Compound & System & Functional & min. d(Ru-C) to the dissociating ligand, reactant structure [Å] & max. Ru-C bond length, leaving ligand in reactant [Å] & Total WMBO to the leaving ligand & net Bader charge on the leaving group in the reactant [e] & Bond snapping energy (electronic, unrelaxed fragments) [kJ mol⁻¹] \\
\hline
the gas-phase reaction Ru(cod)(CO)3 → Ru(CO)3 + cod & cod: 1,5-cyclooctadiene & PBE0-D3(BJ) & 2.204 & 2.321 & 1.39 & -0.16 & 432 \\